Relaxed structures from a DFT study of interstitial V at the 90° Shockley partial in Si (Fd-3m)

They can include metastable forms and reference structures, such as a clean host or a free molecule. Learned potentials proposed many of the starting structures, and made any amorphous part.

The defect in the dipole's cell (Si576V, charge +1, net moment 4 μB), relaxed in r2SCAN:
577
Lattice="18.8433 -18.9121 -0.0004 21.0148 18.9121 -0.0003 0 0 15.3992" pbc="T T T"
Si 16.455 -12.989 0.048
Si 23.082 -12.993 0.043
Si 18.669 -12.204 0.04
Si 25.256 -12.161 0.035
Si 11.93 -9.846 0.033
Si 14.169 -9.046 -0.001
Si 9.705 -5.787 0.047
Si 30.721 5.801 0.046
Si 26.256 9.058 0
Si 28.495 9.859 0.033
Si 15.173 12.166 0.038
Si 21.755 12.211 0.04
Si 17.345 13.004 0.046
Si 23.97 12.999 0.049
Si 21.007 -16.152 0.104
Si 16.557 -15.348 0.093
Si 7.475 -6.654 0.052
Si 9.695 -3.371 0.068
Si 31.778 -2.871 0.132
Si 5.067 -2.749 0.11
Si 35.36 2.761 0.107
Si 8.647 2.896 0.128
Si 30.735 3.385 0.065
Si 4.341 3.566 0.102
Si 32.952 6.667 0.051
Si 17.246 15.356 0.1
Si 23.871 15.358 0.094
Si 19.422 16.163 0.103
Si 37.949 -0.392 0.194
Si 2.483 0.403 0.196
Si 4.739 -0.393 0.263
Si 35.694 0.406 0.258
Si 31.364 -0.581 0.503
Si 9.09 0.618 0.533
Si 29.106 -0.532 1.412
Si 11.36 0.628 1.422
Si 15.744 -0.395 1.688
Si 18.006 0.396 1.75
Si 24.674 0.409 1.69
Si 26.233 -5.967 1.833
V 28.565 -5.22 1.837
Si 26.416 -3.594 1.805
Si 13.148 -3.472 1.822
Si 19.897 -3.541 1.824
Si 28.629 -2.761 1.811
Si 15.448 -2.74 1.816
Si 22.132 -2.732 1.813
Si 22.414 -0.383 1.751
Si 18.287 2.745 1.813
Si 24.975 2.753 1.817
Si 11.777 2.91 1.782
Si 27.276 3.485 1.823
Si 13.991 3.595 1.8
Si 20.523 3.551 1.824
Si 14.055 5.934 1.841
Si 21.926 -9.864 1.916
Si 15.292 -9.837 1.929
Si 28.523 -9.807 1.867
Si 17.524 -9.055 1.916
Si 24.125 -9.076 1.907
Si 30.75 -6.788 1.862
Si 17.555 -6.692 1.873
Si 24.065 -6.742 1.864
Si 13.084 -5.853 1.878
Si 19.787 -5.9 1.863
Si 20.632 5.91 1.865
Si 27.34 5.866 1.879
Si 16.261 6.702 1.864
Si 22.865 6.701 1.874
Si 9.686 6.789 1.859
Si 16.285 9.046 1.907
Si 22.899 9.064 1.917
Si 11.899 9.807 1.868
Si 25.13 9.848 1.929
Si 18.48 9.854 1.917
Si 17.693 -16.145 2.026
Si 19.89 -15.354 2.02
Si 13.092 -13.014 1.982
Si 19.779 -13.001 1.971
Si 15.319 -12.208 1.968
Si 21.976 -12.213 1.962
Si 10.814 -9.023 1.959
Si 10.826 -6.619 1.96
Si 32.922 -5.969 1.966
Si 6.318 -5.886 1.983
Si 32.868 -3.641 2.032
Si 6.245 -3.514 2.022
Si 34.997 -2.752 2.036
Si 8.466 -2.649 2.029
Si 31.963 2.664 2.027
Si 5.438 2.767 2.038
Si 34.184 3.526 2.019
Si 7.567 3.658 2.04
Si 7.506 5.989 1.967
Si 29.598 6.631 1.959
Si 29.61 9.036 1.959
Si 18.444 12.208 1.963
Si 25.107 12.219 1.968
Si 20.642 13.004 1.971
Si 20.535 15.36 2.02
Si 22.732 16.152 2.027
Si 1.412 -0.4 2.115
Si 39.018 0.409 2.113
Si 34.627 -0.406 2.208
Si 5.806 0.42 2.212
Si 8.086 -0.312 2.392
Si 32.347 0.325 2.386
Si 12.374 -0.304 3.417
Si 28.044 0.319 3.429
Si 25.756 -0.394 3.585
Si 14.668 0.406 3.588
Si 16.55 -3.538 3.747
Si 23.196 -3.529 3.74
Si 18.811 -2.749 3.745
Si 25.42 -2.738 3.721
Si 12.024 -2.646 3.739
Si 19.082 -0.399 3.681
Si 21.337 0.41 3.682
Si 14.999 2.749 3.717
Si 28.403 2.662 3.741
Si 21.61 2.761 3.745
Si 17.221 3.539 3.741
Si 23.871 3.549 3.748
Si 10.774 3.756 3.733
Si 18.633 -9.844 3.847
Si 25.224 -9.826 3.84
Si 20.847 -9.054 3.837
Si 27.427 -9.057 3.787
Si 14.168 -9.047 3.849
Si 14.196 -6.666 3.807
Si 20.869 -6.696 3.797
Si 27.41 -6.737 3.779
Si 16.45 -5.901 3.793
Si 23.078 -5.883 3.802
Si 29.654 -3.715 3.766
Si 17.326 5.896 3.784
Si 23.972 5.912 3.794
Si 10.781 6.061 3.773
Si 12.999 6.738 3.77
Si 19.54 6.699 3.794
Si 26.226 6.678 3.808
Si 13.007 9.059 3.791
Si 19.573 9.058 3.837
Si 26.256 9.058 3.85
Si 15.202 9.835 3.836
Si 21.787 9.851 3.847
Si 16.556 -15.348 3.944
Si 16.454 -12.989 3.899
Si 23.082 -12.993 3.895
Si 18.669 -12.204 3.89
Si 25.256 -12.161 3.887
Si 11.929 -9.847 3.883
Si 7.475 -6.655 3.902
Si 29.685 -6.079 3.864
Si 9.705 -5.787 3.897
Si 9.695 -3.371 3.918
Si 30.732 3.384 3.916
Si 30.72 5.8 3.896
Si 32.95 6.667 3.901
Si 28.495 9.859 3.883
Si 15.172 12.168 3.884
Si 21.755 12.211 3.89
Si 17.345 13.004 3.893
Si 23.97 12.999 3.899
Si 23.87 15.358 3.944
Si 21.007 -16.152 3.954
Si 31.794 -2.882 3.969
Si 5.067 -2.749 3.96
Si 37.948 -0.392 4.045
Si 2.482 0.403 4.046
Si 35.36 2.76 3.958
Si 8.648 2.896 3.978
Si 4.341 3.566 3.952
Si 17.245 15.355 3.952
Si 19.421 16.163 3.954
Si 4.739 -0.393 4.112
Si 35.692 0.405 4.11
Si 31.334 -0.607 4.376
Si 9.091 0.618 4.383
Si 29.066 -0.615 5.279
Si 11.36 0.628 5.272
Si 15.744 -0.395 5.537
Si 24.678 0.404 5.537
Si 22.414 -0.385 5.6
Si 18.006 0.396 5.6
Si 11.777 2.909 5.633
Si 13.991 3.596 5.65
Si 28.516 -9.801 5.718
Si 17.553 -6.692 5.724
Si 24.158 -6.699 5.717
Si 13.084 -5.853 5.728
Si 19.785 -5.9 5.718
Si 26.361 -5.913 5.694
Si 26.417 -3.58 5.657
Si 13.147 -3.472 5.672
Si 19.897 -3.541 5.673
Si 28.626 -2.891 5.657
Si 15.448 -2.74 5.666
Si 22.133 -2.734 5.664
Si 18.286 2.745 5.662
Si 24.975 2.75 5.665
Si 27.274 3.484 5.673
Si 20.522 3.55 5.674
Si 14.055 5.934 5.691
Si 20.632 5.909 5.715
Si 27.339 5.865 5.728
Si 16.26 6.703 5.713
Si 22.864 6.701 5.724
Si 9.684 6.794 5.708
Si 11.903 9.787 5.716
Si 13.091 -13.015 5.832
Si 19.784 -12.995 5.821
Si 15.318 -12.209 5.818
Si 21.982 -12.201 5.813
Si 15.292 -9.838 5.779
Si 21.942 -9.848 5.766
Si 17.523 -9.055 5.767
Si 10.814 -9.024 5.809
Si 24.138 -9.041 5.758
Si 30.774 -6.809 5.777
Si 10.826 -6.619 5.81
Si 32.941 -5.974 5.821
Si 6.318 -5.886 5.832
Si 7.506 5.988 5.818
Si 29.597 6.63 5.809
Si 16.284 9.047 5.757
Si 29.61 9.035 5.808
Si 22.899 9.064 5.767
Si 25.13 9.848 5.779
Si 18.48 9.854 5.767
Si 18.442 12.208 5.813
Si 25.107 12.218 5.818
Si 20.64 13.004 5.821
Si 17.695 -16.142 5.876
Si 19.892 -15.35 5.87
Si 32.859 -3.646 5.893
Si 6.244 -3.514 5.872
Si 34.99 -2.755 5.886
Si 8.465 -2.649 5.879
Si 31.96 2.661 5.876
Si 5.438 2.766 5.888
Si 34.182 3.525 5.87
Si 7.567 3.657 5.89
Si 20.535 15.359 5.871
Si 22.732 16.152 5.877
Si 1.411 -0.4 5.964
Si 39.018 0.411 5.963
Si 34.623 -0.408 6.058
Si 5.806 0.42 6.061
Si 8.086 -0.312 6.242
Si 32.342 0.322 6.235
Si 12.374 -0.304 7.267
Si 28.048 0.318 7.273
Si 25.753 -0.392 7.44
Si 14.668 0.406 7.437
Si 19.083 -0.399 7.531
Si 21.338 0.409 7.532
Si 27.417 -9.052 7.643
Si 20.881 -6.691 7.644
Si 27.419 -6.733 7.62
Si 29.632 -6.044 7.643
Si 16.449 -5.901 7.644
Si 23.094 -5.885 7.636
Si 29.652 -3.742 7.595
Si 16.55 -3.538 7.597
Si 23.197 -3.529 7.594
Si 18.811 -2.749 7.595
Si 25.416 -2.733 7.575
Si 12.024 -2.646 7.589
Si 14.998 2.749 7.566
Si 28.401 2.659 7.588
Si 21.61 2.76 7.595
Si 17.221 3.539 7.591
Si 23.871 3.548 7.596
Si 10.773 3.756 7.583
Si 17.325 5.896 7.634
Si 23.972 5.911 7.643
Si 10.779 6.062 7.622
Si 12.999 6.735 7.621
Si 19.54 6.699 7.644
Si 13.006 9.055 7.647
Si 16.455 -12.988 7.748
Si 23.081 -12.994 7.744
Si 18.671 -12.202 7.74
Si 25.253 -12.162 7.736
Si 11.929 -9.847 7.733
Si 18.636 -9.842 7.696
Si 25.221 -9.829 7.687
Si 14.168 -9.047 7.699
Si 20.851 -9.049 7.686
Si 14.196 -6.666 7.657
Si 9.704 -5.787 7.747
Si 30.719 5.798 7.746
Si 26.226 6.677 7.657
Si 19.572 9.057 7.687
Si 26.255 9.057 7.699
Si 15.201 9.834 7.687
Si 21.787 9.851 7.697
Si 28.494 9.858 7.732
Si 15.18 12.167 7.744
Si 21.754 12.211 7.74
Si 17.35 13.004 7.746
Si 23.969 12.998 7.748
Si 21.007 -16.153 7.803
Si 16.557 -15.348 7.793
Si 7.474 -6.655 7.752
Si 9.695 -3.371 7.768
Si 31.777 -2.88 7.828
Si 5.067 -2.749 7.81
Si 35.36 2.76 7.808
Si 8.647 2.895 7.828
Si 30.731 3.382 7.765
Si 4.34 3.566 7.802
Si 32.95 6.666 7.751
Si 17.243 15.356 7.802
Si 23.87 15.358 7.794
Si 19.42 16.163 7.803
Si 37.947 -0.392 7.894
Si 2.484 0.402 7.895
Si 4.74 -0.393 7.961
Si 35.69 0.405 7.959
Si 31.336 -0.602 8.229
Si 9.09 0.617 8.232
Si 29.068 -0.612 9.126
Si 11.36 0.628 9.122
Si 15.744 -0.394 9.388
Si 18.007 0.396 9.45
Si 24.677 0.409 9.39
Si 26.363 -5.921 9.539
Si 26.431 -3.584 9.502
Si 13.148 -3.472 9.522
Si 19.897 -3.54 9.524
Si 28.643 -2.891 9.491
Si 15.449 -2.74 9.516
Si 22.132 -2.732 9.514
Si 22.415 -0.384 9.451
Si 18.287 2.745 9.512
Si 24.975 2.754 9.516
Si 11.776 2.91 9.482
Si 20.523 3.55 9.524
Si 27.276 3.484 9.522
Si 13.991 3.593 9.499
Si 14.056 5.931 9.54
Si 15.293 -9.837 9.628
Si 21.944 -9.846 9.616
Si 28.518 -9.799 9.564
Si 17.525 -9.054 9.616
Si 24.139 -9.039 9.605
Si 30.745 -6.79 9.56
Si 17.557 -6.691 9.573
Si 24.16 -6.695 9.564
Si 13.083 -5.853 9.577
Si 19.79 -5.899 9.564
Si 20.632 5.909 9.564
Si 27.34 5.865 9.577
Si 16.26 6.702 9.564
Si 22.865 6.699 9.573
Si 9.684 6.796 9.559
Si 16.284 9.046 9.607
Si 22.899 9.063 9.616
Si 11.901 9.807 9.565
Si 25.13 9.847 9.629
Si 18.479 9.854 9.617
Si 17.696 -16.141 9.725
Si 19.893 -15.349 9.72
Si 13.092 -13.014 9.681
Si 19.785 -12.994 9.671
Si 15.319 -12.207 9.667
Si 21.983 -12.2 9.662
Si 10.814 -9.023 9.658
Si 10.826 -6.619 9.659
Si 32.92 -5.976 9.667
Si 6.318 -5.887 9.682
Si 32.86 -3.646 9.738
Si 6.244 -3.514 9.721
Si 34.989 -2.755 9.737
Si 8.465 -2.649 9.729
Si 31.962 2.663 9.726
Si 5.437 2.766 9.737
Si 34.183 3.526 9.719
Si 7.566 3.658 9.74
Si 7.506 5.989 9.666
Si 29.597 6.631 9.658
Si 29.61 9.036 9.658
Si 18.446 12.208 9.664
Si 25.106 12.218 9.668
Si 20.643 13.004 9.671
Si 20.533 15.359 9.72
Si 22.731 16.152 9.727
Si 1.414 -0.4 9.812
Si 39.023 0.411 9.809
Si 34.625 -0.408 9.908
Si 5.806 0.42 9.911
Si 8.086 -0.312 10.092
Si 32.344 0.326 10.087
Si 12.374 -0.304 11.117
Si 28.053 0.318 11.121
Si 25.757 -0.39 11.289
Si 14.668 0.406 11.288
Si 29.652 -3.737 11.441
Si 16.551 -3.538 11.447
Si 23.199 -3.528 11.442
Si 18.813 -2.749 11.446
Si 25.418 -2.731 11.412
Si 12.024 -2.646 11.438
Si 19.084 -0.398 11.382
Si 21.34 0.41 11.382
Si 14.998 2.75 11.417
Si 28.402 2.661 11.439
Si 21.61 2.761 11.445
Si 17.221 3.539 11.441
Si 23.872 3.549 11.448
Si 10.772 3.757 11.433
Si 18.637 -9.841 11.546
Si 25.222 -9.829 11.533
Si 27.417 -9.051 11.49
Si 14.168 -9.046 11.548
Si 20.851 -9.049 11.535
Si 14.195 -6.666 11.506
Si 20.882 -6.69 11.494
Si 27.42 -6.731 11.467
Si 29.633 -6.041 11.453
Si 16.449 -5.9 11.491
Si 23.096 -5.884 11.482
Si 17.325 5.896 11.484
Si 23.972 5.911 11.494
Si 10.779 6.062 11.471
Si 12.999 6.733 11.469
Si 19.54 6.699 11.494
Si 26.226 6.678 11.506
Si 13.006 9.052 11.485
Si 19.572 9.057 11.537
Si 26.256 9.058 11.549
Si 15.2 9.835 11.536
Si 21.787 9.851 11.547
Si 16.558 -15.346 11.642
Si 16.457 -12.987 11.598
Si 23.081 -12.994 11.593
Si 18.672 -12.201 11.589
Si 25.253 -12.162 11.585
Si 11.929 -9.846 11.582
Si 7.474 -6.655 11.602
Si 9.705 -5.787 11.597
Si 9.695 -3.371 11.617
Si 30.732 3.386 11.614
Si 30.72 5.801 11.595
Si 32.951 6.667 11.6
Si 28.495 9.859 11.582
Si 15.177 12.169 11.581
Si 21.755 12.211 11.591
Si 17.348 13.004 11.594
Si 23.97 12.998 11.599
Si 23.87 15.358 11.644
Si 21.007 -16.153 11.653
Si 31.779 -2.879 11.675
Si 5.067 -2.749 11.659
Si 37.955 -0.391 11.74
Si 2.482 0.402 11.745
Si 35.362 2.762 11.656
Si 8.647 2.895 11.677
Si 4.34 3.566 11.651
Si 17.242 15.356 11.652
Si 19.42 16.163 11.653
Si 4.739 -0.393 11.812
Si 35.703 0.408 11.801
Si 31.344 -0.601 12.08
Si 9.09 0.617 12.082
Si 29.075 -0.607 12.978
Si 11.36 0.628 12.971
Si 15.744 -0.395 13.237
Si 24.681 0.406 13.241
Si 30.776 -6.811 13.339
Si 26.425 -3.571 13.346
Si 28.634 -2.887 13.335
Si 22.417 -0.384 13.302
Si 18.007 0.396 13.299
Si 11.777 2.909 13.331
Si 28.516 -9.799 13.411
Si 17.554 -6.691 13.421
Si 24.161 -6.697 13.411
Si 13.084 -5.853 13.427
Si 19.784 -5.899 13.41
Si 26.362 -5.905 13.381
Si 13.148 -3.472 13.371
Si 19.901 -3.54 13.375
Si 15.448 -2.74 13.365
Si 22.138 -2.733 13.366
Si 18.287 2.745 13.362
Si 24.976 2.752 13.367
Si 27.275 3.489 13.369
Si 13.991 3.596 13.351
Si 20.523 3.551 13.374
Si 14.054 5.935 13.392
Si 20.632 5.91 13.414
Si 27.34 5.868 13.427
Si 16.26 6.703 13.414
Si 22.865 6.701 13.424
Si 9.684 6.795 13.409
Si 11.904 9.787 13.412
Si 13.094 -13.012 13.531
Si 19.785 -12.994 13.52
Si 15.32 -12.207 13.517
Si 21.983 -12.201 13.511
Si 15.293 -9.836 13.478
Si 21.944 -9.847 13.465
Si 17.524 -9.054 13.465
Si 10.814 -9.023 13.508
Si 24.14 -9.04 13.453
Si 10.826 -6.619 13.509
Si 32.938 -5.97 13.516
Si 6.318 -5.886 13.532
Si 7.506 5.988 13.515
Si 29.598 6.632 13.508
Si 16.283 9.047 13.455
Si 29.61 9.036 13.508
Si 22.899 9.064 13.466
Si 25.131 9.848 13.479
Si 18.479 9.854 13.467
Si 18.443 12.208 13.513
Si 25.107 12.218 13.518
Si 20.64 13.004 13.521
Si 17.696 -16.141 13.575
Si 19.893 -15.35 13.57
Si 32.854 -3.64 13.589
Si 6.245 -3.514 13.571
Si 34.988 -2.754 13.587
Si 8.466 -2.649 13.579
Si 31.965 2.669 13.573
Si 5.438 2.766 13.587
Si 34.186 3.53 13.568
Si 7.567 3.657 13.589
Si 20.535 15.359 13.569
Si 22.732 16.152 13.576
Si 1.412 -0.4 13.664
Si 34.641 -0.404 13.747
Si 39.019 0.411 13.662
Si 5.806 0.42 13.761
Si 8.086 -0.312 13.941
Si 32.371 0.337 13.92
Si 12.374 -0.304 14.966
Si 28.045 0.333 14.954
Si 25.757 -0.391 15.146
Si 14.668 0.406 15.137
Si 29.694 -6.077 15.231
Si 19.083 -0.398 15.231
Si 21.339 0.411 15.231
Si 27.427 -9.057 15.349
Si 20.867 -6.696 15.338
Si 27.409 -6.736 15.301
Si 16.45 -5.9 15.342
Si 23.077 -5.884 15.317
Si 29.651 -3.726 15.283
Si 16.55 -3.538 15.296
Si 23.203 -3.53 15.298
Si 18.812 -2.749 15.294
Si 25.427 -2.736 15.267
Si 12.024 -2.646 15.288
Si 14.999 2.749 15.266
Si 28.404 2.671 15.287
Si 21.61 2.761 15.295
Si 17.221 3.539 15.291
Si 23.872 3.55 15.297
Si 10.774 3.756 15.282
Si 17.326 5.896 15.333
Si 23.972 5.912 15.343
Si 10.781 6.061 15.32
Si 12.998 6.741 15.322
Si 19.54 6.699 15.344
Si 13.005 9.063 15.344
Si 18.633 -9.845 15.395
Si 25.224 -9.826 15.381
Si 20.847 -9.054 15.383
Si 14.196 -6.666 15.357
Si 26.226 6.678 15.357
Si 19.573 9.058 15.386
Si 15.202 9.834 15.386
Si 21.787 9.851 15.396
